Formula & Symmetry & Method & Result \\
\hline
rhombohedral ZrNi4Ga3 & No. 166 & r2SCAN meta-GGA & unscreened intraband plasma energy 4.96 eV; minimum unscreened plasma energy over polarizations 4.45 eV; ħω of the lowest plasmon 14.86 eV; plasmonic quality factor −ε1/ε2 at 633 nm 0.19; solar absorptance of an opaque sample 37 %; light transmittance τv of a 10 nm layer 31 % \\
orthorhombic Ca2IrCu & No. 38 & r2SCAN meta-GGA & unscreened intraband plasma energy 2.18 eV; minimum unscreened plasma energy over polarizations 1.81 eV; ħω of the lowest plasmon 6.63 eV; plasmonic quality factor −ε1/ε2 at 633 nm 0.14; solar absorptance of an opaque sample 49 %; light transmittance τv of a 10 nm layer 34 % \\
La4Sb3Te & I4/mmm & r2SCAN+rVV10 & unscreened intraband plasma energy 3.01 eV; minimum unscreened plasma energy over polarizations 2.91 eV; ħω of the lowest plasmon 0.89 eV; transparency window width above the plasmon energy 0.28 eV; solar absorptance of an opaque sample 64 %; light transmittance τv of a 10 nm layer 40 % \\
Zr2MoB2 & P4/mbm & r2SCAN meta-GGA & unscreened intraband plasma energy 4.55 eV; minimum unscreened plasma energy over polarizations 3.87 eV; ħω of the lowest plasmon 20.19 eV; solar absorptance of an opaque sample 43 %; light transmittance τv of a 10 nm layer 29 %; hyperbolic window width 0.00 eV \\
trigonal TiMo2NiP4 & No. 164 & r2SCAN meta-GGA & unscreened intraband plasma energy 2.63 eV; ħω of the lowest plasmon 21.50 eV; solar absorptance of an opaque sample 47 %; light transmittance τv of a 10 nm layer 21 %; hyperbolic window width 0.00 eV; average interband ε₂ between 800 and 2500 nm 33 \\
cubic ordered Hf0.75Ti0.25C & No. 221 & r2SCAN meta-GGA & unscreened intraband plasma energy 3.51 eV; ħω of the lowest plasmon 10.29 eV; solar absorptance of an opaque sample 50 %; light transmittance τv of a 10 nm layer 30 %; average interband ε₂ between 800 and 2500 nm 25 \\
tetragonal Y2AgGe2 & No. 127 & r2SCAN meta-GGA & unscreened intraband plasma energy 3.67 eV; minimum unscreened plasma energy over polarizations 3.31 eV; ħω of the lowest plasmon 14.44 eV; solar absorptance of an opaque sample 53 %; light transmittance τv of a 10 nm layer 31 %; hyperbolic window width 0.00 eV \\
tetragonal MnRhPt2 & No. 123 & r2SCAN meta-GGA & unscreened intraband plasma energy 5.09 eV; minimum unscreened plasma energy over polarizations 4.46 eV; plasmonic quality factor −ε1/ε2 at 633 nm 0.31; solar absorptance of an opaque sample 29 %; light transmittance τv of a 10 nm layer 16 %; hyperbolic window width 0.00 eV \\